Calculated properties

## the aqueous cleavage of the Ti-N bond of Ti(OOH)(OH)2-NHTi(OH)3 (a cluster model of titanium nitride in peroxide) by HO2⁻ (keeping its O-O bond), 3 further explicit waters, etchant at 1 mol/L, a path on which the metal first binds the new group
ωB97M-V/SMD//B3LYP-D4 results
remark: this method missed its lab check; includes the metal's uptake of water; the metal may hold too few waters; forms with a further bridge, which can be much lower, were left out
ΔEel(separated reactants → reactant complex): -132.1 kJ/mol
ΔE_elec of the H-transfer transition state TS2 vs. separated reactants: -111.1 kJ/mol
electronic energy change from separated reactants to the second intermediate, in which the metal has gained a ligand other than water and the bond is still intact: -161.8 kJ/mol
TS3 electronic energy (H transfer, vs. free reactants): -141.9 kJ/mol

## wurtzite GaN, Cd(Ga)–Zn(Ga) pair, net spin 2 μB at charge 0 and 1 μB at charge -1
HSE06 results
(0/−) charge transition level above the VBM: 0.36 eV
(0/−) charge transition level below the CBM: 2.85 eV